DFT results

We ran r2SCAN+D3(BJ)-ATM on a neutral In vacancy (next to 1 In, 2 S and 1 Se) in In3GaSeS3 (space group Pm) (32-atom cell) (remark: doubtful: it relaxed to a cell whose proportions differ from the given one's by over 8%) and found that its total spin moment ms of the cell is 1 μ_B and its maximum atom-resolved spin moment is 0.489 μ_B.